Calculated properties

CoNi3Si8 (space group Cmmm, orthorhombic), +4.5% shear strain between [100] and [001] / GFN1-xTB (tight binding) / E(ε) − E(0) 0.791 meV atom⁻¹ / stress in shear 0.369 GPa
WRuIr2O8 (space group Cmmm), -1% biaxial strain in the (010) plane / PET-OMat-S (machine-learned potential) / E(ε) − E(0) 4.498 meV atom⁻¹ / half-trace of the in-plane stress tensor (compression negative) -6.538 GPa